Computed values

1. Si0.5Ge0.5(100)-(2×1), with one H on each dimer atom, then modified (added HCl: 3.3 per nm²), recoil ejection of GeH2 from the surface, kick along the outward normal to the group GeH2 as a whole, which has 2 Ge-Ge bonds to the surface and whose Ge lies 3.37 Å below the highest atom, 1.22 nm² cell at 0 K, one trajectory after a recoil of 5.147 eV: r²SCAN molecular dynamics kinetic energy of the GeH2 along the normal (at 16.19 fs) 4.16 eV, kinetic energy of the GeH2 along the normal (at 31.59 fs) 2.70 eV, kinetic energy of the GeH2 along the normal (at 53.43 fs) 1.24 eV, kinetic energy of the GeH2 along the normal (at 92.95 fs) 0.34 eV, kinetic energy of the GeH2 along the normal (at 147.29 fs) 0.39 eV, kinetic energy of the GeH2 along the normal (at 197.07 fs) 0.35 eV